{"formula": "a-InGaZnO4 cooled at a rate of 3 × 10¹² K/s", "case": "O atom (neighbours Ga at 1.87 Å (which has 5 O), Ga at 1.89 Å (4 O), Zn at 2.00 Å (4 O), In at 2.24 Å (6 O)), quenched, defect-free, sample ID 8, 1 eV broadening applied, energy calibrant: measured ZnO peak", "xc": "r2SCAN with a full core hole", "remark": "not checked against measurements; a learned potential made the glass", "maximum cross-section σ_max of the 1st of 2 O K-edge absorption peaks [Mb]": 1.45, "σ_peak (O K-edge, 2nd of 2 peaks) [Mb]": 0.49}